DFT results

harmonic transition-state theory on optB88-vdW//rev-vdW-DF2 run on reaction Rh(CH2CHCHCH2)(Cp)* → Rh(cyclo[CCHCHCHCH])(CH2CHCHCH2)* + H* on Rh(111) precovered with 12.7 H per nm², surface cell area 1.57 nm² (remark: the same calculation in rev-vdW-DF2 missed its lab check on clean surfaces' barriers; the barrier may be too high, as the path starts above the reactants' lowest state; may be too fast, as any rise to the separated fragments isn't counted) finished: log10(reaction probability per collision from the gas) at 300 °C, site blocking by the layer ignored = 0.0